Computed values

glassy InGaZnO₄, Ga atom (neighbours O at 1.87, 1.88, 2.02, 2.03 and 2.09 Å; nearest metal In at 3.03 Å; 2.71 Å from the defect) at interstitial H (charge +1; as a hydroxyl; nearest metals In at 2.5 Å, In at 2.7 Å, In at 2.7 Å, Ga at 2.7 Å and Ga at 2.8 Å) by HSE06 ΔSCF on r²SCAN geometries (remark: not checked against measurements; a learned potential made the glass; without the cell's charged background, about 0.2 eV higher per unit of positive charge) → Ga 2p core-level shift (CLS) from the mean Ga binding energy in the pristine film 0.51 eV